Computed values

Within r²SCAN+SOC, Ti substituting for Sc (site 2 of 3) in Sc5Ir3 [P-1] (1 in 20) (remark: doubtful: it includes the strain energy of another functional's geometry) is found to have a substitution energy of 0.60 eV.

The As(O) defect in 3R-AlAgO2 (1 out of 14) was studied in vdW-DF2 (remark: doubtful: it includes the strain energy of another functional's geometry), where its substitution energy equals 7.48 eV.

The Ge(Si) defect in VTi2Si2 [P4/mbm, #127] (1 out of 12) was studied in BLYP (remark: doubtful: it includes the strain energy of another functional's geometry), where its substitution energy equals 0.38 eV.

Within r2SCAN meta-GGA, the Zn(Ga) defect (next to 1 As and 3 Sb) in Ga2In5As3Sb4 [Cm, #8] (1 out of 6) (remark: doubtful) is found to have a substitution energy of 0.42 eV.

P substituting for As in Sc5As4S [I4/m] (1 in 16) was studied in HSE06 hybrid DFT, where its substitution energy equals -0.24 eV.

Within MACE-MPA-0 (machine-learned potential), Sb substituting for Cu in chalcopyrite CuGaS2 [I-42d] (1 in 8) is found to have a substitution energy of 2.67 eV.

Within GGA-PBEsol, the La(V) defect in CsCl-type RuV (1 out of 16) is found to have a substitution energy of 2.47 eV.

Within GGA-PBEsol, the Y(Ba) defect in TiBaO3 [Amm2, #38] (1 out of 8) is found to have a substitution energy of -0.27 eV.

Within MACE-MPA-0 (machine-learned potential), Se substituting for Te (next to 1 Be) in BeCd4Te5 [Cm] (1 in 15) is found to have a substitution energy of -0.33 eV.

The Sn(Ga) defect (site 2 of 3) in Ga4Au3PdY2 [C222, #21] (1 out of 12) was studied in GGA-PBEsol, where its substitution energy equals 0.36 eV.

Ga substituting for Al (site 1 of 2) in CuAl3 [I4/mmm] (1 in 24) was studied in GGA-PBEsol, where its substitution energy equals 0.01 eV.

Within HSE06 hybrid DFT, the P(O) defect (next to 1 Mo, 1 Ti and 1 V) in MoTiV2O8 [Immm, #71] (1 out of 24) (remark: doubtful: it includes the strain energy of another functional's geometry) is found to have a substitution energy of 5.25 eV.